Calculated properties

Pt6 Sn1 Ti1 (I4/mmm) by DFT (r2SCAN) => formation energy -0.64 eV/atom
Mn2PdO6 (P-31m) by r2SCAN+U => formation energy -1.36 eV/atom
CsHgScSe3 (Cmcm) by HSEsol => formation energy -1.31 eV/atom
Pb3Ga4Al6HfO20 (C2/m) by DFT (r2SCAN) => formation energy -2.60 eV/atom
Zn3BeS4 (R3m) by r2SCANh => formation energy -1.04 eV/atom
MoON (I41md) by DFT (r2SCAN) => formation energy -1.07 eV/atom
ZrSnO4 (Pmn21) by DFT (r2SCAN) => formation energy -2.77 eV/atom
As4 Ga6 Ge1 Se5 (Imm2) by DFT (r2SCAN) => formation energy -0.51 eV/atom
Bi2 F4 O1 (P1̄) by r2SCAN+rVV10 => formation energy -2.36 eV/atom
LaPr6Pd (P-6m2) by DFT (r2SCAN) => formation energy -0.14 eV/atom
Co3 Mn7 O11 (P2₁) by r2SCAN+U => formation energy -1.70 eV/atom
B1 N1 Sb3 (P3̄) by DFT (r2SCAN) => formation energy -0.55 eV/atom